Calculations on AlIn2AsSb2 in P3m1, trigonal (pressurized to 2 GPa) with PET-OMat-S (machine-learned potential) yield a V/N of 30.7 Å3/atom.

With HSEsol, we obtain for SnSi2O6 in C2, monoclinic (biaxially strained by -1.2% in the (010) plane) a calculated energy gap of 5.04 eV.

With DFT-PBEsol, we obtain for Mg2PBr in P-6m2, hexagonal (under +3% shear between [1-100] and [11-20]) (remark: doubtful) a hole effective mass mh* harmonically averaged over directions of 0.706 m_e.

Calculations on ordered In0.5Ga0.5As in Cm, monoclinic with DFT-PBE yield a calculated density of 5.212 g/cm3, a nearest-neighbor distance averaged over all atoms of 2.542 Å, an a of 15.64 Å, a unit-cell parameter b of 4.207 Å, a lattice parameter c of 7.307 Å and a conventional unit cell angle β of 117.6 degrees.